Simulation summary

## hexagonal-diamond Ge (space group P63/mmc), under -2% of biaxial strain in the (0001) plane
PBE0 results
theoretical maximum bandgap in the neighbourhood of the Fermi energy: 1.035 eV
theoretical occupied-unoccupied gap: 1.035 eV

## vysotskite (palladium(II) sulfide) (space group P42/m, No. 84), Se_S, 1/16 substitution
revTPSS results
remark: doubtful: it includes the strain energy of another functional's geometry
energy of substitution: 0.2 eV

## Fe1 Ge1 Sc1 (space group P31m, No. 157), V_Fe^0, 27-atom supercell
DFT (PBE) results
density of states within about 0.4 eV of the Fermi energy: 0.861 states/eV per atom
spin polarization ratio near the Fermi energy: -40.16 %
net spin magnetisation per cell: 14.29 Bohr magnetons
maximum spin magnetic moment on a single atom: 2.010 Bohr magnetons

## Ge3 N7 Se1 Si3 (space group P1, No. 1), middle pair
DFT (PBEsol) results
theoretical maximum bandgap in the neighbourhood of the Fermi energy: 0.673 eV
theoretical occupied-unoccupied gap: 0.000 eV

## Ir1 O4 Rh1 (space group Cmmm, No. 65)
MACE-MPA-0 (machine-learned potential) results
volume: 11 Å3/atom

## Se1 Te3 W2 (space group P3m1, No. 156), V_W^0 (next to 3 Se and 3 Te), 24-atom supercell
DFT-LDA results
remark: doubtful
net spin magnetisation per cell: 0.266 Bohr magnetons
maximum spin magnetic moment on a single atom: 0.024 Bohr magnetons

## Hf2 O8 Si1 Sn1 (space group Pmm2, No. 25)
vdW-DF-cx results
formation energy from the elements: -2.6 eV/atom

## (001) strontium disilicide surface (space group P4132, No. 213), film 8.2 angstroms in thickness
PET-OMAD-S (machine-learned potential) results
specific surface energy: 0.8 J/m2

## (110) C2 Hf1 Ti1 surface (space group P4/mmm, No. 123), film 8.9 angstroms in thickness
r2SCAN meta-GGA results
vacuum work function: 4.1 eV

## S8 Se5 Te3 Zr8, sheet
DFT (PBE) results
valence band maximum below the vacuum level: 5.1 eV

## Al4 As1 P3 (space group P-43m, No. 215)
DFT (PBE) results
bulk modulus: 79 GPa

## Ag1 Au1 F10 Li4 (space group Amm2, No. 38)
PET-MAD-S 1.6 (machine-learned potential) results
remark: doubtful: the cell and its end members may not have kept one structure
energy relative to the composition-weighted average of Li2AgF5 and Li2AuF5 in their Cmcm forms: -2.499 meV per atom

## Al1 Se2 Te2 V1 (space group Pm, No. 6)
DFT-LDA results
remark: doubtful: it includes the strain energy of another functional's geometry
formation energy from the elements: -0.5 eV/atom

## ZrAs2 (space group Pnma), (001) surface, 9.0 Å film
DFT (PBE) results
remark: doubtful: it includes the strain energy of another functional's geometry
specific surface energy: 1.2 J/m2

## AgAlSSe (space group Cc)
HSE03 results
theoretical minimum direct band gap: 2.344 eV

## Cu1 Ni1 (space group P-6m2, No. 187)
DFT (PBEsol) results
lattice constant a: 2.464 angstrom
length of lattice vector c: 4.094 angstrom
density: 9.433 g/cc
mean nearest-neighbor separation: 2.464 angstrom
shortest interatomic distance: 2.464 angstrom